Computed values

Ga2CO (R-3m); DFT-PBEsol; heat of formation: -0.21 eV atom⁻¹
TaWVP3 (Cm); DFT-PBEsol; heat of formation: -0.80 eV atom⁻¹
VTaSi2 (Pmm2); MACE-MPA-0 (machine-learned potential) (remark: doubtful: it relaxed to a cell whose proportions differ from the given one's by over 8%); heat of formation: -0.31 eV atom⁻¹
ZrSi7C8 (Pm); PET-OMAD-S+D3(BJ) (machine-learned potential); heat of formation: -0.17 eV atom⁻¹